Calculated properties

LiOH in No. 129 was studied in HSE06, where its calculated minimum vertical gap between the valence and conduction bands equals 6.15 eV.
Within r2SCAN, PuF4 in No. 37 is found to have a calculated minimum vertical gap between the valence and conduction bands of 1.65 eV.